DFT results

Compound  Symmetry  Case  Functional  Remark  Result
Ba3Sc4O9  R-3  +3% biaxial strain in the (11-20) plane  r2SCAN  -  lattice constant a 5.897 Å; lattice constant c 24.53 Å; density 5.081 g/cm³; mean distance to the nearest neighbour 2.215 Å; shortest distance from Sc to its first shell of neighbours 2.076 Å; longest distance from Sc to its first shell of neighbours 2.308 Å
ordered HgSe₀.₆Te₀.₄  #44  -  r2SCAN  -  lowest optical phonon at the zone centre (negative if imaginary) 13.65 cm⁻¹
PbHg₄S₄Se  #160  -  TPSSh  -  calculated band gap 0.67 eV
Cu2In2STe3  C2  -  MS1  doubtful: the gap is so narrow that the bands may be inverted  hole mass (harmonic mean over directions) 0.418 m_e
Zr₂AgAl  #123  ε_[110] = +0.5%, uniaxial  r2SCAN  -  lattice constant a 3.071 Å; lattice constant c 8.227 Å; density 6.791 g/cm³; mean distance to the nearest neighbour 2.972 Å; shortest distance from Ag to its first shell of neighbours 3.016 Å; longest distance from Ag to its first shell of neighbours 3.071 Å
Ga₃AsBi₂  #36  -  PBEsol  metallic, and in good metals electrons carry most of the heat; the lattice part leaves out scattering by electrons, so may be too high  lowest optical phonon at the zone centre (negative if imaginary) 25.33 cm⁻¹; mean lattice thermal conductivity at 300 K 5.642 W/(m K); mean lattice thermal conductivity at 300 K with a single isotope of each element 5.664 W/(m K)
TiMo₄  #166  -  r2SCAN  -  volume 15.6 Å³/atom
HfNbN₂  #164  -  PBEsol  -  volume 10.9 Å³/atom
HfCuNi  #107  -  PBEsol  -  density of states within about 0.2 eV of the Fermi level 0.395 states/eV per atom; mean Fermi velocity 4.839 10⁵ m/s; shear modulus (Hill average) 63.69 GPa; Young's modulus (Hill average) 169.3 GPa; elastic constant C11 210.0 GPa; elastic constant C12 151.5 GPa
RbK₂H₃  #71  -  PBEsol  -  transverse speed of sound in a polycrystal 1.713 km/s; elastic Debye temperature 196.2 K
CsBeBrCl2  Cc  -  PBEsol+D3(BJ)  doubtful: it includes the strain energy of another functional's geometry  energy of mixing from CsBeCl3 and CsBeBr3 in the Cmc21 structure 3.713 meV/atom
PbSnSeTe  #38  -  HSE12s  -  calculated smallest direct gap 0.705 eV